Computed values

We ran DFT-PBEsol on LiMn<sub>4</sub>O<sub>8</sub> in R-3m, #166 and found that its formation energy from the elements is -1.81 eV atom⁻¹. When VMoC<sub>2</sub> in R-3m, #166 is calculated with RPBE (remark: doubtful: it includes the strain energy of another functional's geometry), the formation energy from the elements is -0.18 eV atom⁻¹. We ran r2SCAN+rVV10 on an isolated sheet of Li<sub>3</sub>InGa<sub>2</sub>S<sub>6</sub> and found that its formation energy from the elements is -0.95 eV atom⁻¹. We ran DFT-r2SCAN on BaMg3Al2Nb2O12 in I4mm and found that its formation energy from the elements is -2.85 eV atom⁻¹. We ran MACE-MPA-0 (machine-learned potential) on InAlO3 in R3c and found that its formation energy from the elements is -2.39 eV atom⁻¹. We ran DFT-PBE on Fe<sub>5</sub>Co<sub>4</sub>Ni in P4/mmm, #123 (remark: doubtful: it includes the strain energy of another functional's geometry) and found that its formation energy from the elements is -0.04 eV atom⁻¹. When W3TaSi5 in Cm is calculated with DFT (LDA), the formation energy from the elements is -0.32 eV atom⁻¹. We ran TPSS on HfZr3C2N2 in Cm (remark: doubtful: it includes the strain energy of another functional's geometry) and found that its formation energy from the elements is -1.51 eV atom⁻¹. In experiments on Ni2P (P-62m), the formation enthalpy is -44 kcal/mol (298 K). We ran WC on hexagonal dinickel phosphide (remark: doubtful: it includes the strain energy of another functional's geometry) and found that its formation energy from the elements is -0.54 eV atom⁻¹. When HfSnSe<sub>4</sub> in Imma, #74 is calculated with SCAN (remark: doubtful: it includes the strain energy of another functional's geometry), the formation energy from the elements is -0.85 eV atom⁻¹. When K2AgVS4 in Fddd is calculated with DFT-r2SCAN, the formation energy from the elements is -1.13 eV atom⁻¹. When CdAl<sub>2</sub>CGe in P3m1, #156 is calculated with DFT-PBEsol (remark: doubtful: it includes the strain energy of another functional's geometry), the formation energy from the elements is 0.25 eV atom⁻¹. We ran DFT-PBEsol on InAl<sub>5</sub>As<sub>6</sub> in Pmm2, #25 and found that its formation energy from the elements is -0.39 eV atom⁻¹. We ran DFT-PBEsol on Hg<sub>6</sub>Sn<sub>2</sub>Se<sub>7</sub>Te in Pm, #6 and found that its formation energy from the elements is -0.22 eV atom⁻¹. When Sn<sub>2</sub>Pb<sub>3</sub>Si<sub>3</sub> in Pm, #6 is calculated with DFT-r2SCAN, the formation energy from the elements is 0.29 eV atom⁻¹. When TaW2MoS8 in P-6m2 is calculated with DFT (LDA) (remark: doubtful: it includes the strain energy of another functional's geometry), the formation energy from the elements is -1.14 eV atom⁻¹.